Calculated properties

Compound, Space group, System, Method, Remark, Result
Bi2InSbTe6, Pm, "2D slab, 1 layer", PBE+D3(BJ), doubtful, E_vac − E_CBM 4.71 eV
In3GaN4, Pm, "Al-for-Ga substitution, 1 in 4", PBE+D3, doubtful: it includes the strain energy of another functional's geometry, energy of substitution -1.78 eV
CsCl-type LiPb, -, "neutral Li-site vacancy, 32-atom cell", PBE+D3, -, density of electronic states g(E) within roughly 0.4 eV on either side of the Fermi level 0.366 states/eV per atom
GeBi2Te4, R-3m, "2D slab, 1 layer", rev-vdW-DF2, -, energy of cleavage 0.30 J m-2
SnGeO4, I41md, -, DFT (PBEsol), -, E_form -1.72 eV per atom
In2AlPAs2, Cm, "(010)-oriented surface, 8.2 Å film", DFT-LDA, -, mean nearest-neighbour distance 2.431 angstrom; film thickness (nucleus to nucleus) 6.825 angstrom; separation of the closest pair of atoms 2.312 angstrom
GaBNSb, P3m1, "(11-20)-oriented surface, 6.9 Å film", DFT (PBEsol), -, surface energy γ 0.23 J m-2
Ti2InN MAX phase, -, -, DFT-LDA, -, density of electronic states g(E) within roughly 0.4 eV on either side of the Fermi level 0.520 states/eV per atom
Co3Sn2S2, R-3m, "Bi-for-Sn substitution (6-fold site), 1 in 8", DFT (PBE), -, net magnetic moment of the simulation cell (spin only) 5 μ_B; maximum spin magnetic moment on a single atom 0.488 μ_B
CaFeP2O7, P-1, -, r2SCAN meta-GGA, -, maximum spin magnetic moment on a single atom 3.467 μ_B
W2Mo, P-3m1, "(10-10)-oriented surface, 7.7 Å film", DFT-LDA, -, surface energy γ 3.85 J m-2
SnGe2S6, C2, -, DFT (PBEsol), -, E_form -0.28 eV per atom
Cs2ClBr, R-3m, -, DFT (PBEsol), doubtful, direction-averaged hole mass mh (harmonic mean) 2.250 mₑ
SnC, Fm-3m, "(001) surface, 9.5 Å film", DFT-LDA, doubtful, density of electronic states g(E) within roughly 0.2 eV on either side of the Fermi level 0.427 states/eV per atom
In3PAsSb, Imm2, "(100)-oriented surface, 10.9 Å film", r2SCAN meta-GGA, -, calculated Eg^dir 0.778 eV
CsTlTiF6, P3m1, -, DFT-LDA, -, B0 39 GPa